DFT results

compound	space group	system	theory	remark	result
Zn$_6$Bi$_3$As	R$\bar{3}$m, no. 166	-	PET-MAD-S 1.6 (machine-learned potential)	-	second-order elastic constant C$_{44}$ 6.86 GPa; Poisson's ratio (Hill) 0.436; speed of sound (longitudinal, polycrystalline) 2.824 km s⁻¹; polycrystalline transverse sound velocity 0.954 km s⁻¹; Debye temperature from elastic wave velocities 110.0 K
LiInTe$_2$	I$\bar{4}$2d, no. 122	same cell size and shape as LiGaTe$_2$	PBEsol	-	second-order elastic constant C$_{13}$ 37.94 GPa; second-order elastic constant C$_{33}$ 45.08 GPa; second-order elastic constant C$_{44}$ 14.39 GPa; Poisson's ratio (Hill) 0.399; speed of sound (longitudinal, polycrystalline) 3.104 km s⁻¹; polycrystalline transverse sound velocity 1.271 km s⁻¹
AlSnTe$_2$	P4/mmm, no. 123	-	PET-OMat-S (machine-learned potential)	-	min. optical phonon freq. at Γ (imag. as negative) 41.80 cm⁻¹
K$_2$NaAlAs$_2$	Ibam, no. 72	-	HSEsol	-	theoretical smallest direct gap 1.848 eV
Ga$_2$AlN$_3$	Immm, no. 71	uniaxial [001] strain of +1%, laterally clamped	r2SCAN	-	directional harmonic mean hole mass ⟨1/m$_h$*⟩⁻¹ 0.596 m_e; strain energy per atom 1.500 meV atom⁻¹; longitudinal stress in uniaxial tension (+) or compression (−) 5.371 GPa
PbMgFeH$_6$	F$\bar{4}$3m, no. 216	pressure: 16 GPa	PBEsol	-	lattice parameter a 6.497 angstrom; theoretical density 7.104 g cm⁻³; mean nearest-neighbor separation 1.741 angstrom; minimum first-shell distance around H 1.582 angstrom; maximum first-shell H–neighbour separation r$_{max}$ 1.582 angstrom; volume change -16.29 %
purple gold (AuAl$_2$)	-	+1% [111] uniaxial strain	PET-OMAD-S (machine-learned potential)	without LO-TO splitting	highest phonon wavenumber at q = 0 (without LO–TO splitting) 258 cm⁻¹
ordered Sc$_{0.5}$In$_{0.5}$N	R$\bar{3}$m, no. 166	+3% (10$\bar{1}$0) biaxial strain, out-of-plane dimension fixed	PET-OMAD-S+D3(BJ) (machine-learned potential)	-	strain energy per atom 27.62 meV atom⁻¹; average in-plane stress (tensile positive) 11.89 GPa
NaAuO$_2$	P$\bar{3}$m1, no. 164	-	PBEsol	-	electronic DOS in a window of about ±0.2 eV centered on the Fermi energy 0.642 states/eV per atom; average Fermi velocity 2.078 10⁵ m/s
Ga$_4$PN$_3$	P$\bar{4}$3m, no. 215	(111) in-plane biaxial strain of +1%	PET-OMAD-S (machine-learned potential)	-	strain energy per atom 2.547 meV atom⁻¹; average in-plane stress (tensile positive) 3.006 GPa
C$_3$GeSi$_6$	R3m, no. 160	-	PBEsol	-	formation energy from the elements 0.29 eV/atom
Sr$_3$MgPtO$_6$	R$\bar{3}$c, no. 167	-0.8% [1$\bar{1}$00] uniaxial strain	revPBE	doubtful	average electron effective mass 3.76 m_e
LaIr$_3$Si$_2$	P6/mmm, no. 191	-3% (0001) biaxial strain, out-of-plane dimension fixed	PBE	-	strain energy per atom 45.72 meV atom⁻¹; average in-plane stress (tensile positive) -15.34 GPa
Ag5PdSn2	Pm	-	PBE	-	electronic DOS in a window of about ±0.2 eV centered on the Fermi energy 0.302 states/eV per atom
YScInN$_3$	I4mm, no. 107	-	optB86b-vdW	-	theoretical smallest direct gap 0.653 eV
ZnSiN2	P3m1	-	PBE+D3(BJ)	without LO-TO splitting	highest phonon wavenumber at q = 0 (without LO–TO splitting) 1008 cm⁻¹
ordered Ge$_{0.25}$Si$_{0.75}$	P$\bar{4}$m2, no. 115	(001) in-plane biaxial strain of -3%	PET-OMat-S (machine-learned potential)	-	min. optical phonon freq. at Γ (imag. as negative) 118.8 cm⁻¹
ScGaGeSiO$_7$	P1, no. 1	(001) in-plane biaxial strain of -3%	HSE06	-	theoretical energy band gap 5.95 eV
CoPt$_3$GeSi$_3$	Pm, no. 6	+1.5% [100] uniaxial strain	PET-OMat-S (machine-learned potential)	-	mean atomic volume 14.8 Å^3/atom
ScGaAl$_2$N$_4$	Pm, no. 6	-	GW (G0W0@PBE)	-	theoretical energy band gap 4.25 eV
ZnZr$_2$NiIn	Cmmm, no. 65	-	r2SCAN	-	electronic DOS in a window of about ±0.2 eV centered on the Fermi energy 0.548 states/eV per atom
CaCdCl$_4$	-	nanosheet, +3% in-plane uniaxial strain perpendicular to the shortest lattice vector, other dimensions fixed	r2SCAN	-	E$_{vac}$ − E$_{CBM}$ 3.79 eV
TiNb$_2$TaC$_4$	P2/m, no. 10	+4.5% [100] uniaxial strain	MACE-MPA-0 (machine-learned potential)	-	strain energy per atom 30.77 meV atom⁻¹; longitudinal stress in uniaxial tension (+) or compression (−) 19.53 GPa
Ta$_3$VO$_{10}$	Pm, no. 6	(001) in-plane biaxial strain of +1.6%	PBEsol	-	strain energy per atom 5.424 meV atom⁻¹; average in-plane stress (tensile positive) 4.171 GPa